Within HSE06 on r2SCAN geometries, an O atom (bonded to 2 Ga and 1 Zn; 2.88 Å from the defect) at interstitial H (charge -1; as H on metal; nearest metals Zn at 1.7 Å, In at 1.9 Å, Ga at 3.1 Å, Ga at 3.4 Å and Zn at 3.4 Å) in amorphous InGaZnO4 of low density (5.53 g/cm³) (remark: such values missed their lab check; a learned potential made the glass; usually not the lowest form at this charge) is found to have a quadrupole coupling C_Q of ¹⁷O of 5.73 MHz.
An O atom (bonded to 2 Ga and 2 Zn; 3.99 Å from the defect) at interstitial H (charge -1; as a hydroxyl; nearest metals Ga at 2.4 Å, Zn at 2.5 Å, Zn at 2.5 Å, Zn at 2.6 Å and Zn at 3.0 Å) in amorphous Ga-Zn oxide (Ga:Zn = 1:5) was studied in HSE06 on r2SCAN geometries (remark: such values missed their lab check; a learned potential made the glass; it may ionize in a larger cell; metals trap two of the electrons, and in HSE06 such forms are almost never as stable as charge +1; includes a lasting rearrangement of the glass), where its quadrupole coupling C_Q of ¹⁷O equals -2.45 MHz.
An O atom (bonded to 3 In at 2.12 to 2.21 Å) in amorphous In2O3 (defect-free, quenched sample 2) was studied in LAK on r2SCAN geometries (remark: such values missed their lab check; a learned potential made the glass), where its quadrupole coupling C_Q of ¹⁷O equals -2.78 MHz.
An O atom (of a hydroxyl; neighbours Ga at 1.98 Å (which has 5 O), Ga at 2.24 Å (5 O), In at 2.27 Å (6 O); H at 0.973 Å; 0.97 Å from the defect) at interstitial H (charge -1; as a hydroxyl; nearest metals Ga at 2.5 Å, In at 2.5 Å, Ga at 2.5 Å, Ga at 2.8 Å and In at 2.9 Å) in amorphous indium gallium oxide with an atomic In:Ga ratio of 1:5 was studied in LAK on r2SCAN geometries (remark: such values missed their lab check; a learned potential made the glass; metals trap two of the electrons, and in HSE06 such forms are almost never as stable as charge +1), where its quadrupole coupling C_Q of ¹⁷O equals -6.75 MHz and its field-gradient asymmetry η equals 0.18.
An O atom (neighbours Zn at 1.88 Å (which has 4 O), Zn at 1.90 Å (4 O), Zn at 1.95 Å (4 O); 2.34 Å from the defect) at interstitial H (charge -1; as H on metal; nearest metals Ga at 1.6 Å, Zn at 2.0 Å, In at 2.7 Å, Zn at 3.0 Å and Zn at 3.3 Å) in amorphous In-Ga-Zn oxide (In:Ga:Zn = 4:2:3) was studied in HSE06 on r2SCAN geometries (remark: such values missed their lab check; a learned potential made the glass; usually not the lowest form at this charge), where its quadrupole coupling C_Q of ¹⁷O equals -4.02 MHz and its field-gradient asymmetry η equals 0.81.
Within LAK on r2SCAN geometries, an O atom (bonded to 2 In and 2 Zn; 2.70 Å from the defect) at an O vacancy holding two H (charge 0; as two H on metals; the missing O was bonded to 1 In and 3 Zn; nearest metals Zn at 2.1 Å, Zn at 2.1 Å, Zn at 2.3 Å, In at 2.3 Å and Zn at 3.2 Å) in amorphous indium zinc oxide with an atomic In:Zn ratio of 1:3 (remark: such values missed their lab check; a learned potential made the glass) is found to have a quadrupole coupling C_Q of ¹⁷O of 3.47 MHz.
Within r²SCAN, an O atom (bonded to 1 In, 1 Ga and 1 Zn; 2.83 Å from the defect) at an O vacancy (charge 0; the missing O was bonded to 1 Ga and 2 Zn; nearest metals Zn at 1.6 Å, Ga at 1.6 Å, Zn at 2.2 Å, Zn at 2.6 Å and Ga at 3.3 Å) in amorphous In-Ga-Zn-O (In:Ga:Zn = 1:3:6) (remark: such values missed their lab check; a learned potential made the glass) is found to have a quadrupole coupling C_Q of ¹⁷O of 4.50 MHz and a field-gradient asymmetry η of 0.51.
Within r²SCAN, an O atom (bonded to 1 Ga and 2 Zn; 3.32 Å from the defect) at interstitial H (charge -1; as a hydroxyl; nearest metals Zn at 2.4 Å, Zn at 2.5 Å, Zn at 2.8 Å, In at 2.9 Å and Ga at 2.9 Å) in amorphous In-Ga-Zn-O (In:Ga:Zn = 1:3:2) (remark: such values missed their lab check; a learned potential made the glass; metals trap two of the electrons, and in HSE06 such forms are almost never as stable as charge +1) is found to have a quadrupole coupling C_Q of ¹⁷O of 3.65 MHz and a field-gradient asymmetry η of 0.72.
Within r²SCAN, an O atom (bonded to 3 In; 2.98 Å from the defect) at interstitial H (charge -1; as a hydroxyl; nearest metals In at 2.6 Å, In at 2.6 Å, In at 3.2 Å, Ga at 3.3 Å and Zn at 3.7 Å) in amorphous In-Ga-Zn-O (In:Ga:Zn = 3:1:1) (remark: such values missed their lab check; a learned potential made the glass; metals trap two of the electrons, and in HSE06 such forms are almost never as stable as charge +1) is found to have a quadrupole coupling C_Q of ¹⁷O of 5.16 MHz and a field-gradient asymmetry η of 0.21.
Within LAK on r2SCAN geometries, an O atom (of a hydroxyl; neighbours Ga at 1.97 Å (which has 4 O), In at 2.32 Å (4 O), In at 2.41 Å (6 O); H at 1.006 Å; 1.01 Å from the defect) at interstitial H (charge -1; as a hydroxyl; nearest metals Ga at 2.4 Å, In at 2.4 Å, Ga at 2.4 Å, In at 2.7 Å and Ga at 2.7 Å) in amorphous In-Ga oxide (In:Ga = 2:1) (remark: such values missed their lab check; a learned potential made the glass; the structure isn't a minimum in HSE06; metals trap two of the electrons, and in HSE06 such forms are almost never as stable as charge +1) is found to have a quadrupole coupling C_Q of ¹⁷O of -4.09 MHz and a field-gradient asymmetry η of 0.67.
An O atom (bonded to 3 Ga; 3.22 Å from the defect) at an O vacancy holding one H (charge -1; as H on metal; the missing O was bonded to 3 Ga; nearest metals Ga at 1.6 Å, Ga at 1.6 Å, Ga at 2.1 Å, Ga at 3.3 Å and Ga at 3.4 Å) in amorphous Ga2O3 was studied in r²SCAN (remark: such values missed their lab check; a learned potential made the glass; metals trap two of the electrons, and in HSE06 such forms are almost never as stable as charge +1), where its quadrupole coupling C_Q of ¹⁷O equals 5.34 MHz and its field-gradient asymmetry η equals 0.26.
An O atom (bonded to 2 In and 2 Zn; 1.90 Å from the defect) at interstitial H (charge -1; as a hydroxyl; nearest metals Zn at 2.3 Å, Zn at 2.5 Å, In at 2.6 Å, In at 2.6 Å and In at 2.9 Å) in amorphous In-Ga-Zn-O (In:Ga:Zn = 3:1:2) was studied in HSE06 on r2SCAN geometries (remark: such values missed their lab check; a learned potential made the glass; it may ionize in a larger cell; metals trap two of the electrons, and in HSE06 such forms are almost never as stable as charge +1), where its quadrupole coupling C_Q of ¹⁷O equals -2.24 MHz.
An O atom (bonded to 2 In and 1 Ga at 1.88 to 2.07 Å) in amorphous In-Ga-Zn-O (In:Ga:Zn = 10:1:1) (defect-free, quenched sample 4) was studied in r²SCAN (remark: such values missed their lab check; a learned potential made the glass), where its quadrupole coupling C_Q of ¹⁷O equals 6.28 MHz and its field-gradient asymmetry η equals 0.33.
An O atom (bonded to 2 Ga and 1 Zn at 1.83 to 2.05 Å) (the higher in coupling of 2 such) in amorphous gallium zinc oxide with an atomic Ga:Zn ratio of 1:1 (defect-free, quenched sample 1) was studied in r²SCAN (remark: such values missed their lab check; a learned potential made the glass), where its quadrupole coupling C_Q of ¹⁷O equals 6.08 MHz and its field-gradient asymmetry η equals 0.71.
Within LAK on r2SCAN geometries, an O atom (bonded to 3 In and 2 Zn at 2.00 to 2.45 Å) in amorphous In-Ga-Zn-O (In:Ga:Zn = 3:2:1) (defect-free, quenched sample 2) (remark: such values missed their lab check; a learned potential made the glass) is found to have a quadrupole coupling C_Q of ¹⁷O of 0.98 MHz.
An O atom (bonded to 3 Ga at 1.84 to 1.94 Å) (the 3rd highest in coupling of 3 such) in amorphous gallium zinc oxide with an atomic Ga:Zn ratio of 5:1 (defect-free, quenched sample 1) was studied in HSE06 on r2SCAN geometries (remark: such values missed their lab check; a learned potential made the glass), where its quadrupole coupling C_Q of ¹⁷O equals 5.98 MHz.
Within LAK on r2SCAN geometries, an O atom (neighbours Zn at 1.90 Å (which has 4 O), Zn at 1.91 Å (3 O), Zn at 1.93 Å (4 O); 2.94 Å from the defect) at an O vacancy holding two H (charge 0; as two H on metals; the missing O was bonded to 1 Ga and 3 Zn; nearest metals Zn at 1.6 Å, Ga at 1.9 Å, Zn at 1.9 Å, Zn at 3.0 Å and Zn at 3.2 Å) in amorphous gallium zinc oxide with an atomic Ga:Zn ratio of 1:2 (remark: such values missed their lab check; a learned potential made the glass) is found to have a quadrupole coupling C_Q of ¹⁷O of 4.38 MHz and a field-gradient asymmetry η of 0.52.
Within r²SCAN, an O atom (bonded to 3 In and 1 Zn; 3.34 Å from the defect) at an O vacancy (charge +2; the missing O was bonded to 1 In and 2 Ga; nearest metals Ga at 2.2 Å, In at 2.3 Å, Ga at 2.4 Å, Ga at 3.4 Å and Zn at 3.5 Å) in amorphous In-Ga-Zn-O (In:Ga:Zn = 2:3:1) (remark: such values missed their lab check; a learned potential made the glass) is found to have a quadrupole coupling C_Q of ¹⁷O of 1.48 MHz and a field-gradient asymmetry η of 0.54.
Within r²SCAN, an O atom (bonded to 2 In and 1 Ga at 1.94 to 2.03 Å) in amorphous indium gallium oxide with an atomic In:Ga ratio of 1:1 (defect-free, quenched sample 3) (remark: such values missed their lab check; a learned potential made the glass) is found to have a quadrupole coupling C_Q of ¹⁷O of 5.63 MHz and a field-gradient asymmetry η of 0.12.
Within LAK on r2SCAN geometries, an O atom (bonded to 4 Zn; 3.40 Å from the defect) at an O vacancy (charge +2; the missing O was bonded to 4 Zn; nearest metals Zn at 2.1 Å, Zn at 2.5 Å, Zn at 2.6 Å, Zn at 2.7 Å and Zn at 3.7 Å) in amorphous indium zinc oxide with an atomic In:Zn ratio of 1:5 (remark: such values missed their lab check; a learned potential made the glass; includes a lasting rearrangement of the glass) is found to have a quadrupole coupling C_Q of ¹⁷O of -2.54 MHz.
Within LAK on r2SCAN geometries, an O atom (bonded to 1 Ga and 2 Zn; 3.99 Å from the defect) at interstitial H (charge +1; as a hydroxyl; nearest metals Ga at 2.3 Å, Ga at 2.5 Å, Zn at 2.6 Å, In at 2.7 Å and Zn at 3.2 Å) in amorphous In-Ga-Zn-O (In:Ga:Zn = 2:2:1) (remark: such values missed their lab check; a learned potential made the glass) is found to have a quadrupole coupling C_Q of ¹⁷O of 4.74 MHz.
Within r²SCAN, an O atom (bonded to 1 In, 1 Ga and 2 Zn; 3.28 Å from the defect) at an O vacancy holding two H (charge +2; as one H on metal and a hydroxyl; the missing O was bonded to 4 Zn; nearest metals Zn at 2.0 Å, Zn at 2.3 Å, Zn at 2.3 Å, Zn at 2.3 Å and Zn at 3.5 Å) in amorphous In-Ga-Zn-O (In:Ga:Zn = 1:1:4) (remark: such values missed their lab check; a learned potential made the glass) is found to have a quadrupole coupling C_Q of ¹⁷O of -1.72 MHz and a field-gradient asymmetry η of 0.82.
Within HSE06 on r2SCAN geometries, an O atom (bonded to 3 Ga; to 1 In and 2 Ga without the defect; 3.93 Å from the defect) at an O vacancy (charge 0; the missing O was bonded to 3 In and 1 Ga; nearest metals In at 1.3 Å, Ga at 2.0 Å, In at 2.4 Å, In at 2.5 Å and Zn at 3.1 Å) in amorphous In-Ga-Zn-O (In:Ga:Zn = 1:2:1) (remark: such values missed their lab check; a learned potential made the glass) is found to have a quadrupole coupling C_Q of ¹⁷O of 5.61 MHz.
Within r²SCAN, an O atom (bonded to 1 In, 1 Ga and 1 Zn; to 1 In, 1 Ga and 2 Zn without the defect; 1.61 Å from the defect) at interstitial H (charge +1; as a hydroxyl; nearest metals Zn at 2.3 Å, Ga at 2.4 Å, Ga at 2.7 Å, Zn at 2.9 Å and Zn at 3.1 Å) in amorphous In-Ga-Zn-O (In:Ga:Zn = 1:1:2) (remark: such values missed their lab check; a learned potential made the glass; includes a lasting rearrangement of the glass) is found to have a quadrupole coupling C_Q of ¹⁷O of -4.03 MHz and a field-gradient asymmetry η of 0.54.
An O atom (bonded to 2 In, 1 Ga and 1 Zn at 2.00 to 2.24 Å) in amorphous In-Ga-Zn-O (In:Ga:Zn = 4:1:1) (defect-free, quenched sample 2) was studied in r²SCAN (remark: such values missed their lab check; a learned potential made the glass), where its quadrupole coupling C_Q of ¹⁷O equals -1.91 MHz and its field-gradient asymmetry η equals 0.37.
Within HSE06 on r2SCAN geometries, an O atom (bonded to 2 In, 1 Ga and 1 Zn; 2.66 Å from the defect) at an O vacancy (charge 0; the missing O was bonded to 1 In and 2 Ga; nearest metals Ga at 1.6 Å, Ga at 1.6 Å, In at 2.1 Å, Zn at 3.2 Å and In at 3.2 Å) in amorphous In-Ga-Zn-O (In:Ga:Zn = 2:1:1) (remark: such values missed their lab check; a learned potential made the glass) is found to have a quadrupole coupling C_Q of ¹⁷O of -2.08 MHz.
Within r2SCAN with semicore states, an O atom (bonded to 2 In and 1 Ga at 1.83 to 2.17 Å) (the higher in coupling of 2 such) in amorphous indium gallium oxide with an atomic In:Ga ratio of 3:1 (defect-free, quenched sample 2) (remark: such values missed their lab check; a learned potential made the glass) is found to have a quadrupole coupling C_Q of ¹⁷O of 5.55 MHz.